Simulation summary

Formula; Symmetry; Case; Functional; Computed E_g^dir [eV]
Zn6SeTe5; P3m1, No. 156; -1% uniaxial strain along [1-100]; HSE06@PBE; 1.506